Computed values

cubic ordered Al0.25In0.75N (space group Pm-3m, cubic); GGA-PBEsol (remark: doubtful: the cell and its end members may not have kept one structure); mixing enthalpy with respect to Fm-3m InN and Fm-3m AlN 185.3 meV atom⁻¹